Computed values

Q: What does GGA-PBEsol give for hexagonal Ba3 Bi1 Na3 Sb2 [P-62m]?
A: The shear modulus (Hill average) is 19.27 GPa, the Young's modulus (Hill average) is 47.03 GPa, the elastic constant C11 is 47.17 GPa, the elastic constant C12 is 13.89 GPa and the elastic constant C13 is 18.57 GPa.

Q: What does r²SCAN give for orthorhombic Cd1 Cs1 Mg3 P3 [Pmm2] (with the lattice vectors of CsMg3CdAs3)?
A: The shear modulus (Hill average) is 15.58 GPa, the Young's modulus (Hill average) is 38.39 GPa, the Poisson's ratio (Hill average) is 0.232, the longitudinal speed of sound in a polycrystal is 3.775 km/s and the transverse speed of sound in a polycrystal is 2.230 km/s.

Q: What does PET-OMat-S (machine-learned potential) give for CsHg2GaTe4 [I222] (on the lattice of CsHg2InTe4)?
A: The shear modulus (Hill average) is 3.97 GPa, the Young's modulus (Hill average) is 9.96 GPa, the Poisson's ratio (Hill average) is 0.255, the longitudinal speed of sound in a polycrystal is 1.518 km/s, the transverse speed of sound in a polycrystal is 0.871 km/s and the elastic Debye temperature is 81.46 K.

Q: What does PET-OMat-S (machine-learned potential) give for tetragonal Au1 Pt5 [P4/mmm]?
A: The shear modulus (Hill average) is 38.41 GPa, the Young's modulus (Hill average) is 108.8 GPa, the elastic constant C11 is 290.9 GPa, the elastic constant C12 is 162.4 GPa, the elastic constant C13 is 202.1 GPa and the elastic constant C33 is 241.8 GPa.

Task: estimate the MACE-MPA-0 (machine-learned potential) result for Sr2IrCd2 [C2/m].
Answer: shear modulus (Hill average) 15.51 GPa, Young's modulus (Hill average) 40.48 GPa, Poisson's ratio (Hill average) 0.305, longitudinal speed of sound in a polycrystal 2.858 km/s, transverse speed of sound in a polycrystal 1.515 km/s and elastic Debye temperature 163.9 K

Q: What does MACE-MPA-0 (machine-learned potential) give for monoclinic Ag2 Cd1 S1 Se3 Si1 [Cm]?
A: The shear modulus (Hill average) is 12.83 GPa, the Young's modulus (Hill average) is 35.22 GPa, the Poisson's ratio (Hill average) is 0.372, the longitudinal speed of sound in a polycrystal is 3.540 km/s, the transverse speed of sound in a polycrystal is 1.596 km/s and the elastic Debye temperature is 181.4 K.

Measurements on Cl2 Sr1 (fluorite, Fm-3m) find a shear modulus of 14.41 GPa (single crystal, 298 K, isotropic Hill average from single-crystal elastic constants, Brillouin scattering).
Q: What does r²SCAN+D3(BJ) give for rhombohedral Cl2 Sr1 [R-3m]?
A: The shear modulus (Hill average) is 8.02 GPa, the Young's modulus (Hill average) is 21.05 GPa, the elastic constant C11 is 43.51 GPa, the elastic constant C12 is 17.21 GPa and the elastic constant C13 is 13.92 GPa.

Q: What does MACE-MPA-0 (machine-learned potential) give for tetragonal Mo1 Nb2 Pt1 [P4/mmm]?
A: The shear modulus (Hill average) is 61.81 GPa, the Young's modulus (Hill average) is 169.0 GPa, the elastic constant C11 is 317.8 GPa, the elastic constant C12 is 190.0 GPa, the elastic constant C13 is 162.5 GPa and the elastic constant C33 is 262.4 GPa.

Task: estimate the SevenNet-0 (machine-learned potential) result for orthorhombic In2 Ir2 Mg1 Nb3 Ni1 [Amm2] (with the lattice vectors of MgZr3Ir2NiIn2) (remark: doubtful: it relaxed to a cell whose proportions differ from the given one's by over 8%).
Answer: shear modulus (Hill average) 10.53 GPa, Young's modulus (Hill average) 30.40 GPa, Poisson's ratio (Hill average) 0.443, longitudinal speed of sound in a polycrystal 3.286 km/s, transverse speed of sound in a polycrystal 1.052 km/s and elastic Debye temperature 133.8 K

Q: What does SevenNet-l3i5 (machine-learned potential) give for cubic Fe3 Rh1 [Fm-3m]?
A: The shear modulus (Hill average) is 19.54 GPa, the Young's modulus (Hill average) is 56.67 GPa, the elastic constant C11 is 192.5 GPa, the elastic constant C12 is 188.2 GPa, the elastic constant C44 is 55.23 GPa and the Poisson's ratio (Hill average) is 0.450.

Task: estimate the MACE-MPA-0 (machine-learned potential) result for monoclinic Cr1 Pt2 [Cm].
Answer: shear modulus (Hill average) 66.80 GPa, Young's modulus (Hill average) 174.6 GPa, Poisson's ratio (Hill average) 0.307, longitudinal speed of sound in a polycrystal 3.807 km/s, transverse speed of sound in a polycrystal 2.011 km/s and elastic Debye temperature 272.5 K

Q: What does MACE-MPA-0 (machine-learned potential) give for rhombohedral Ba1 Li4 Sb2 [R-3m]?
A: The shear modulus (Hill average) is 20.91 GPa, the Young's modulus (Hill average) is 50.18 GPa, the Poisson's ratio (Hill average) is 0.200, the longitudinal speed of sound in a polycrystal is 3.754 km/s, the transverse speed of sound in a polycrystal is 2.299 km/s and the elastic Debye temperature is 260.2 K.

Task: estimate the GGA-PBEsol result for Fe2Ni9Sn [P4/mmm].
Answer: shear modulus (Hill average) 93.84 GPa, Young's modulus (Hill average) 244.7 GPa, elastic constant C11 296.7 GPa, elastic constant C12 162.2 GPa, elastic constant C13 168.1 GPa and elastic constant C33 279.6 GPa

Task: estimate the HSE06 result for Ru7Co [Fm-3m] (remark: doubtful).
Answer: shear modulus (Hill average) 225.6 GPa, Young's modulus (Hill average) 555.8 GPa, elastic constant C44 270.8 GPa, Poisson's ratio (Hill average) 0.232, longitudinal speed of sound in a polycrystal 7.239 km/s and transverse speed of sound in a polycrystal 4.276 km/s

Task: estimate the MACE-MPA-0 (machine-learned potential) result for tetragonal Cs1 K1 O4 Os1 [I-4].
Answer: shear modulus (Hill average) 3.32 GPa, Young's modulus (Hill average) 9.38 GPa, elastic constant C11 33.70 GPa, elastic constant C12 15.08 GPa, elastic constant C13 12.41 GPa and elastic constant C33 22.29 GPa

Q: What does PET-OMat-S (machine-learned potential) give for orthorhombic Cu1 In1 Pd4 [Cmmm]?
A: The shear modulus (Hill average) is 47.13 GPa, the Young's modulus (Hill average) is 127.5 GPa, the Poisson's ratio (Hill average) is 0.353, the longitudinal speed of sound in a polycrystal is 4.392 km/s, the transverse speed of sound in a polycrystal is 2.093 km/s and the elastic Debye temperature is 280.9 K.

Q: What does MACE-MPA-0 (machine-learned potential) give for tetragonal Ba3 O7 Sc2 [I4/mmm]?
A: The shear modulus (Hill average) is 39.52 GPa, the Young's modulus (Hill average) is 104.0 GPa, the elastic constant C11 is 181.9 GPa, the elastic constant C12 is 60.40 GPa, the elastic constant C13 is 55.20 GPa and the elastic constant C33 is 147.0 GPa.

Task: estimate the PET-OMat-S (machine-learned potential) result for trigonal Ru3 Sn1 Zn2 [P-3m1].
Answer: shear modulus (Hill average) 66.75 GPa, Young's modulus (Hill average) 177.8 GPa, elastic constant C11 293.8 GPa, elastic constant C12 128.8 GPa, elastic constant C13 108.8 GPa and elastic constant C33 309.4 GPa

Task: estimate the SevenNet-l3i5 (machine-learned potential) result for Ti3MoPb2 [Cmmm].
Answer: shear modulus (Hill average) 20.88 GPa, Young's modulus (Hill average) 58.03 GPa, Poisson's ratio (Hill average) 0.390, longitudinal speed of sound in a polycrystal 3.463 km/s, transverse speed of sound in a polycrystal 1.472 km/s and elastic Debye temperature 186.4 K

Q: What does SevenNet-0 (machine-learned potential) give for monoclinic Ca1 F1 O1 [C2/m]?
A: The shear modulus (Hill average) is 34.81 GPa, the Young's modulus (Hill average) is 89.17 GPa, the Poisson's ratio (Hill average) is 0.281, the longitudinal speed of sound in a polycrystal is 6.077 km/s, the transverse speed of sound in a polycrystal is 3.356 km/s and the elastic Debye temperature is 468.2 K.

Task: estimate the PET-OMat-S (machine-learned potential) result for CuMnZrS4 [Imma].
Answer: shear modulus (Hill average) 22.62 GPa, Young's modulus (Hill average) 60.16 GPa, Poisson's ratio (Hill average) 0.330, longitudinal speed of sound in a polycrystal 4.605 km/s, transverse speed of sound in a polycrystal 2.320 km/s and elastic Debye temperature 289.9 K

Q: What does MACE-MPA-0 (machine-learned potential) give for rhombohedral Co1 Fe4 Pb2 [R-3m]?
A: The shear modulus (Hill average) is 22.61 GPa, the Young's modulus (Hill average) is 63.54 GPa, the elastic constant C11 is 191.5 GPa, the elastic constant C12 is 100.7 GPa, the elastic constant C13 is 85.86 GPa and the elastic constant C33 is 118.9 GPa.

Task: estimate the SevenNet-l3i5 (machine-learned potential) result for monoclinic Al5 Co2 Cu2 Ni1 [Cm].
Answer: shear modulus (Hill average) 60.04 GPa, Young's modulus (Hill average) 156.8 GPa, Poisson's ratio (Hill average) 0.306, longitudinal speed of sound in a polycrystal 6.296 km/s, transverse speed of sound in a polycrystal 3.329 km/s and elastic Debye temperature 466.0 K

Q: What does SevenNet-0 (machine-learned potential) give for Na4Ba2SrCaBi4 [C2/m]?
A: The shear modulus (Hill average) is 9.68 GPa, the Young's modulus (Hill average) is 25.31 GPa, the Poisson's ratio (Hill average) is 0.307, the longitudinal speed of sound in a polycrystal is 2.547 km/s, the transverse speed of sound in a polycrystal is 1.344 km/s and the elastic Debye temperature is 137.6 K.